Simulation summary

ScTaMnCo [P4mm], (110) surface, 8.6 Å film
functional: SevenNet-0 (machine-learned potential)
surface energy σ: 1.70 J m⁻²

Pb₄SnTe₅ [R-3m]
functional: hybrid DFT (HSE06)
theoretical minimum direct band gap: 0.985 eV
lab value: Pb0.8Sn0.2Te (alloy, Fm-3m): band gap 0.21 eV (300 K, p-type, electrolyte contact, near-surface region, capacitance-voltage extrapolation)